Computed values

Formula; System; Method; Remark; V(r = 0.2 Å) [eV]; V(r = 0.25 Å) [eV]; V(r = 0.3 Å) [eV]; V(r = 0.35 Å) [eV]; V(r = 0.4 Å) [eV]; V(r = 0.45 Å) [eV]
pair of neutral F and Rh atoms in vacuum; lowest electronic state found, relative to the separate atoms; scalar-relativistic LDA; not checked against measurements; 7640.3; 4731.8; 3075.4; 2096.8; 1490.5; 1089.0